Crystal  Case  Functional  Remark  Result
isolated neutral La–Re atom pair  most stable electronic state found, E = 0 for the dissociated atoms  scalar-relativistic MP2  not checked against measurements; lacks spin-orbit coupling, which matters here  interatomic potential energy U(r) at r = 1.1 Å 192.3 eV; interatomic potential energy U(r) at r = 1.2 Å 118.4 eV; interatomic potential energy U(r) at r = 1.3 Å 72.00 eV; interatomic potential energy U(r) at r = 1.4 Å 42.61 eV
isolated neutral Os–Ir atom pair  most stable electronic state found, E = 0 for the dissociated atoms  scalar-relativistic ωB97M-V  not checked against measurements  interatomic potential energy U(r) at r = 1 Å 300.1 eV
isolated neutral Hf–Hg atom pair  most stable electronic state found, E = 0 for the dissociated atoms  scalar-relativistic r2SCAN  not checked against measurements  interatomic potential energy U(r) at r = 1 Å 313.9 eV
an isolated pair of neutral Lu and Re atoms  lowest electronic state found, relative to the separate atoms  scalar-relativistic ωB97M-V  not checked against measurements  interatomic potential energy U(r) at r = 0.4 Å 10124.4 eV; interatomic potential energy U(r) at r = 0.45 Å 7056.9 eV; interatomic potential energy U(r) at r = 0.5 Å 4964.1 eV; interatomic potential energy U(r) at r = 0.6 Å 2521.9 eV; interatomic potential energy U(r) at r = 0.7 Å 1348.7 eV; interatomic potential energy U(r) at r = 0.8 Å 758.2 eV
isolated neutral Os–Tl atom pair  most stable electronic state found, E = 0 for the dissociated atoms  scalar-relativistic r2SCAN  not checked against measurements  interatomic potential energy U(r) at r = 1 Å 351.8 eV; interatomic potential energy U(r) at r = 1.1 Å 224.4 eV
isolated neutral Re–Ir atom pair  most stable electronic state found, E = 0 for the dissociated atoms  scalar-relativistic r2SCAN  not checked against measurements  interatomic potential energy U(r) at r = 1 Å 292.9 eV
an isolated pair of neutral Lu and Ta atoms  lowest electronic state found, relative to the separate atoms  scalar-relativistic ωB97M-V  not checked against measurements  interatomic potential energy U(r) at r = 0.9 Å 431.4 eV; interatomic potential energy U(r) at r = 1 Å 255.6 eV